First-principles data

Ge3SSeTe [Cm] by r²SCAN => calculated max. energy gap near EF 0.427 eV, calculated E_LUMO − E_HOMO 0.427 eV
Al6Ge5 [R-3c] by HSE => calculated max. energy gap near EF 0.845 eV, calculated E_LUMO − E_HOMO 0.845 eV
Ga2Al2AsSb3 [C2], neutral Ga-on-As antisite (Ga_As), cell size N_atoms = 32 by GGA-PBEsol => calculated max. energy gap near EF 0.205 eV, calculated E_LUMO − E_HOMO 0.000 eV
Ag2ZnI4 [Pmn21] by HSE => calculated max. energy gap near EF 3.236 eV, calculated E_LUMO − E_HOMO 3.236 eV
BaTa2O6 (barium metatantalate) [P-31m], Ru-on-Ta substitution (Ru_Ta), 16.7% Ru doping by r²SCANh => calculated max. energy gap near EF 2.815 eV, calculated E_LUMO − E_HOMO 2.815 eV, total magnetization of the cell 3 μ_B, maximum spin magnetic moment on a single atom 2.167 μ_B; vs experiment: undoped BaTa2O6 (orthorhombic): band gap 4.1 eV
YAgSnTe3 [P2_1/m] by evGW@r²SCAN => calculated max. energy gap near EF 1.452 eV, calculated E_LUMO − E_HOMO 1.452 eV
Lu2AlNbO7 [Cm], neutral O vacancy (site 4 of 5), 33-atom cell by vdW-DF2 (remark: doubtful) => calculated max. energy gap near EF 2.114 eV
CaThBr6 [Pmma] by HSE06+D3(BJ) => calculated max. energy gap near EF 3.249 eV, calculated E_LUMO − E_HOMO 3.249 eV
alpha-nickel molybdate, Mg-on-Ni substitution (Mg_Ni) (site 1 of 2), substituted fraction x = 1/4 by MVS => calculated max. energy gap near EF 2.119 eV, calculated E_LUMO − E_HOMO 2.119 eV; vs experiment: undoped NiMoO4 (C2/m): optical gap 2.81 eV (powder, UV-Vis diffuse reflectance)
Y2ScGaN4 [C2/m] by DFT-LDA => calculated max. energy gap near EF 0.468 eV, calculated E_LUMO − E_HOMO 0.468 eV
wurtzite zinc selenide [P6_3mc] by GGA-PBEsol => calculated max. energy gap near EF 1.283 eV, calculated E_LUMO − E_HOMO 1.283 eV; vs experiment: band gap 2.8 eV (wurtzite, 300 K, direct)
Cs2PdHgCl6 [I4/mmm], Rb-on-Cs substitution (Rb_Cs), substituted fraction x = 1/6 by GGA-PBEsol => calculated max. energy gap near EF 0.987 eV, calculated E_LUMO − E_HOMO 0.987 eV